We ran r2SCAN+rVV10 on calcium sulfide (100) [Fm-3m]/Si3Ge (110) [P-4m2] [diamond structure (100)] and found that its work per unit area to separate the interface into two free surfaces is 0.761 J/m^2, its d_min (film–substrate) is 2.33 Å and its interfacial dipole is -2.21 eV.
We ran r2SCAN+rVV10 on the platinum ditelluride monolayer/thallium (0001) interface and found that its unrelaxed W_sep is 0.579 J/m^2, its interfacial spacing is 3.02 Å, its contact work function is 3.63 eV and its E_vac(with sheet) − E_vac(without sheet) is 0.773 eV.